According to GFN1-xTB (tight binding), ordered Ge0.125Si0.875 in R3 has an electronic DOS in a window of about ±0.2 eV centered on the Fermi energy of 0.119 states/eV per atom.
When unstrained MoS2 (3R, R3m) is measured, the density is 5.0098 g/cm³ (single crystal). When unstrained MoS2 (molybdenite-3R, R3m) is measured, a = 3.16, c = 18.45 Å. At the PBE+D3(BJ) level, 3R-MoS2 (ε_[11-20] = +1.6%, uniaxial) shows a unit-cell edge length a of 3.155 Å, a unit cell dimension c of 17.89 Å, a ρ of 5.119 g/cm^3, a mean nearest-neighbour distance of 2.395 Å, a min. S–1NN distance of 2.394 Å and a longest S bond length in the first coordination shell of 2.409 Å.
According to LDA, CuCo in P-6m2 has an electronic DOS in a window of about ±0.2 eV centered on the Fermi energy of 1.154 states/eV per atom, an average band velocity magnitude at EF of 2.935 10⁵ m/s, a spin polarization near EF of -68.62 % and a maximum site-projected spin moment of 1.561 μ_B.
According to PBE+D3(BJ), In3GaTeSe3 in P3m1 has a frequency of the lowest Γ-point optical mode (negative values denote imaginary frequencies) of 13.15 cm-1.
According to LDA, RbVNiO6 in Imma has a maximum site-projected spin moment of 0.353 μ_B.
At the GFN1-xTB (tight binding) level, B6P5N in Cm shows a volume per atom of 10.8 Å3/atom.
As measured, unstrained SnSe (orthorhombic, Pnma) has a band gap of 0.9 eV. According to HSE06, orthorhombic SnSe in Pnma (ε_[100] = +1%, uniaxial) (remark: doubtful: the k-points may have missed a band edge, or a crossing of bands) has a theoretical bandgap energy of 0.96 eV.
At the HSEsol level, an ultrathin sheet of GeSb2Te4 (remark: doubtful) shows an ionization energy of 5.34 eV.
According to PBEsol, CuCo2 in P4/mmm has a magnetic moment of 1.20 μB per atom.
According to HSE06@PBE, ordered Ge0.5Si2.5N4 in Pm ((001) in-plane biaxial strain of +3%, no out-of-plane cell relaxation) has a theoretical bandgap energy of 4.95 eV.
According to PBE+D3(BJ), GaAuCl4 in C2/m (at a pressure of 0.5 GPa) (remark: doubtful) has a hole effective mass (harmonic mean over directions) of 3.280 mₑ.
According to r2SCAN, Al2Ga2AuCo in R-3m has an E_form of -0.28 eV atom⁻¹.
According to PET-OMAD-S (machine-learned potential), LiC6 in P6/mmm (biaxial ε∥ = +3%, (0001) plane) has a volume per atom of 8.9 Å3/atom.
At the PET-OMat-S+D3(BJ) (machine-learned potential) level, CdSnO3 in Pnma (+1.5% uniaxial strain along [010]) shows a volume per atom of 12.5 Å3/atom.
At the GLLB-SC level, SbAsTa2O8 in P1 shows a hole effective mass (harmonic mean over directions) of 1.360 mₑ.
According to PBEsol, Sr2SnS4 in Ama2 (-1% uniaxial strain along [100]) (remark: doubtful) has a hole effective mass (harmonic mean over directions) of 0.864 mₑ.
At the PBEsol level, RuZrGe2Si2 in C2 (-3% uniaxial deformation along [010], cell otherwise fixed) (remark: doubtful: the average over energy may be far from the value at the Fermi level itself, and can even change the other way) shows an electronic DOS in a window of about ±0.2 eV centered on the Fermi energy of 0.216 states/eV per atom.
At the PBE+D3(BJ) level, Al2B2N3As in R3m (at a pressure of 2 GPa) shows a unit-cell edge length a of 2.744 Å, a unit cell dimension c of 36.70 Å, a ρ of 4.008 g/cm^3, a mean nearest-neighbour distance of 1.739 Å, a min. As–1NN distance of 2.169 Å and a longest As bond length in the first coordination shell of 2.169 Å.
According to PBEsol, VTa3C4 in Cmmm has a volume per atom of 10.5 Å3/atom.
At the PBE level, cubic ZrBaO3 in Pm-3m ((001) in-plane biaxial strain of +3%, no out-of-plane cell relaxation) shows a me* of 0.53 mₑ.
According to r2SCAN, Ga2Co4O7 in P63/mmc has a magnetic moment of 0.00 μB per atom.
According to GW (G0W0 from LDA), Al2GaPAs2 in P3m1 (ε_[0001] = -0.5%, uniaxial) has a theoretical bandgap energy of 1.55 eV.
According to r2SCAN, an ultrathin sheet of GaS (in-plane uniaxial ε = +1%, ⊥ shortest lattice translation, other dimensions kept constant) has an ionization energy of 6.49 eV.
As measured, CrBr2 (monoclinic, C2/m) at ambient pressure has a density of 4.356 g/cm³ (directly observed density). According to rVV10, CrBr2 in P42/mnm (at 3 GPa) has a ρ of 4.757 g/cm^3, a mean nearest-neighbour distance of 2.588 Å and a minimum nearest-neighbour distance for Cr of 2.588 Å.
At the PBEsol level, TaVN2 in Imm2 (remark: doubtful) shows an electronic DOS in a window of about ±0.2 eV centered on the Fermi energy of 0.096 states/eV per atom.
According to WC, VNbN2 in P3m1 ((0001) in-plane biaxial strain of +1%, no out-of-plane cell relaxation) has an electronic DOS in a window of about ±0.2 eV centered on the Fermi energy of 0.408 states/eV per atom.
At the PET-OMat-S (machine-learned potential) level, NiCuAl in P3m1 shows a Voigt–Reuss–Hill shear modulus of 52.02 GPa, an E_Hill of 138.1 GPa, an elastic stiffness coefficient c11 of 200.3 GPa, an elastic stiffness coefficient c12 of 99.03 GPa, an elastic stiffness coefficient c13 of 83.12 GPa and an elastic stiffness coefficient c33 of 278.4 GPa.
At the PBEsol level, Mn2CuAsSe4 in Cm (biaxial ε∥ = +1%, (001) plane) shows a maximum site-projected spin moment of 3.903 μ_B, an E_strain of 0.753 meV atom⁻¹ and an average of the two in-plane principal stresses (tension taken as positive) of 0.590 GPa.
At the PBEsol level, Bi2P2Te3 in R-3m (on the lattice of Bi2P2Se3) shows an electronic DOS in a window of about ±0.2 eV centered on the Fermi energy of 0.518 states/eV per atom.
At the PBE level, Sn2InAu in P-3m1 shows a frequency of the lowest Γ-point optical mode (negative values denote imaginary frequencies) of 50.88 cm-1.
At the PBE level, Zn3SSe2 in P3m1 (remark: without LO-TO splitting) shows a highest phonon wavenumber at q = 0 (without LO–TO splitting) of 294 cm-1.
According to PBE, Na2TaNbO6 in P4/mmm (-3% biaxial strain in the (001) plane, other dimensions held) has a mean nearest-neighbour distance of 2.098 Å, a min. Ta–1NN distance of 1.928 Å and a longest Ta bond length in the first coordination shell of 1.994 Å.